HSE06 hybrid DFT predicts that Al2BAs3 in I-4m2 (at 4 GPa) has a calculated band-gap energy of 1.48 eV.
DFT (PBEsol) gives Sc₂Sb in P4/nmm a calculated band-gap energy of 0.00 eV.
Tersoff (force field) gives SiGe in Iba2 a maximum phonon frequency at Γ (simulation cell) of 456.4 cm-1 and a mixing energy relative to Si and Ge in the Ia-3 structure of 8.932 meV per atom.
DFT (PBEsol) predicts that IrAgS₂ in R-3m has a heat of formation of -0.31 eV atom⁻¹.
PET-OMat-S+D3(BJ) (machine-learned potential) predicts that In₄NSbPAs in Cm (-0.75% axial strain in the [010] direction) has an average volume per atom of 25.2 Å3/atom.
PET-MAD-S 1.6 (machine-learned potential) predicts that MgKSbCl₆ in P312 has a Hill-averaged shear modulus GH of 6.57 GPa, a Hill-averaged Young's modulus of 17.47 GPa, a second-order elastic constant C11 of 36.34 GPa, a second-order elastic constant C12 of 22.62 GPa, a second-order elastic constant C13 of 11.67 GPa and a second-order elastic constant C33 of 14.94 GPa.
optPBE-vdW gives AlRh₂Mo in I4/mmm a magnetic moment of 0.04 Bohr magnetons per atom.
DFT (PBEsol) gives ordered SrSi₀.₅Ge₀.₅O₃ in P2₁ (remark: without LO-TO splitting) a highest phonon wavenumber at q = 0 (without LO–TO splitting) of 1004 cm-1.